Computed values

formula  symmetry  system  functional  remark  result
orthorhombic LaYO3  Pnma  -  r2SCAN+rVV10  -  elongation ratio of the Wulff shape 1.01; flatness of the equilibrium crystal shape 1.05; weighted surface energy of the Wulff shape 1.35 J m-2; formation energy of a 5 nm nanoparticle -3.655 eV atom⁻¹; sphericity Ψ of the equilibrium particle shape 0.936
Eu3Ti2O7  I4/mmm  -  r2SCAN meta-GGA  -  elongation ratio of the Wulff shape 1; flatness of the equilibrium crystal shape 1.13; surface area fraction of the dominant form on the equilibrium crystal shape 36 %; weighted surface energy of the Wulff shape 1.103 J m-2; formation energy of a 5 nm nanoparticle -3.285 eV atom⁻¹
TiTaC2  R-3m, #166  -  r2SCAN meta-GGA  -  density 9.86 g/cm3; E_compound − E_competing phases 10 meV per atom; cohesive energy of the solid 7.86 eV atom⁻¹; total density of states (TDOS) at EF 0.28 per eV per atom
LaNi2PtB  Imma  (121) surface, no spin  r2SCAN meta-GGA  -  work function φ 3.81 eV
olivine-type lithium cobalt arsenate  -  -  r2SCAN+U  -  bulk modulus 93 GPa
CdGaBO4  I-4, #82  element: Ga  r2SCAN-L  -  average σ_iso(⁷¹Ga) 1558 ppm; spread of ⁷¹Ga shielding across sites 0 ppm
chalcopyrite copper aluminum disulfide  I-42d, #122  -  derived from HSE06, and from the study of doping limits (r2SCAN, against HSE06's band edges)  -  doping-limit window width 1.95 eV
Ga16MoSi15O48(110) slab  P312, #149  -  r2SCAN meta-GGA  -  surface energy γ 1.22 J m-2
Sc2GeTe4  C2/m, #12  -  r2SCAN+rVV10  -  volume 29.3 Å^3/atom
LuPd2Cu  Pnma, #62  -  r2SCAN meta-GGA  -  elongation ratio of the Wulff shape 1.01; flatness of the equilibrium crystal shape 1.03; surface area fraction of the dominant form on the equilibrium crystal shape 20 %; weighted surface energy of the Wulff shape 1.445 J m-2; formation energy of a 5 nm nanoparticle -0.456 eV atom⁻¹; sphericity Ψ of the equilibrium particle shape 0.97
Ta5Re3  P4/mmm, #123  -  r2SCAN+rVV10  -  bulk modulus 278 GPa
InPF6  R-3m  -  r2SCAN meta-GGA  -  modulus of elasticity in shear 6 GPa; Young's modulus of elasticity 17 GPa
Co4Ga3Ge  R-3m  -  r2SCAN meta-GGA  -  ΔHf -0.12 eV atom⁻¹
Y3Ga3Al  C2/m  -  r2SCAN meta-GGA  -  volume 22.3 Å^3/atom
Al4Bi3As  I-42m, #121  -  HSE06 hybrid DFT  -  computed band gap Eg 0.76 eV
DyNi2P2(116) slab  I4/mmm, #139  no spin  r2SCAN meta-GGA  -  work function φ 3.86 eV
ordered AgCd0.125Zn1.875BO4  I-4, #82  -  r2SCANh  -  ΔHf -1.65 eV atom⁻¹
CaNi2Sn  Pmma, #51  -  r2SCAN meta-GGA  -  density 6.30 g/cm3; E_compound − E_competing phases 44 meV per atom; cohesive energy of the solid 3.98 eV atom⁻¹; total density of states (TDOS) at EF 0.77 per eV per atom
ThCr2Si2-type BaPd2As2  -  -  r2SCAN meta-GGA  -  ΔHf -0.83 eV atom⁻¹
Sn2Te2Se  Pnma, #62  -  HSEsol  -  volume 29.4 Å^3/atom
Be15InSn16P32  P-4  (100) surface  r2SCAN meta-GGA  -  surface energy γ 0.99 J m-2
HgBe2Se3  Cmc21, #36  no spin  r2SCAN meta-GGA  -  ΔHf -0.69 eV atom⁻¹
Ir3Si(101) slab  I4/mcm, #140  -  RPBE  on (101), next to Ir and Si  RPBE activation energy for N2* dissociation 2.90 eV; Ea(N2(g) dissociative adsorption, RPBE) 2.27 eV; E_ads(dissociated N2, adjacent fragments, RPBE) 1.60 eV; RPBE transition-state energy for N2 dissociation 2.266 eV
chalcopyrite copper gallium telluride  -  neutral gallium vacancy defect  r2SCAN meta-GGA  -  net moment change per monovacancy (ΔM_vac) 0.00 μ_B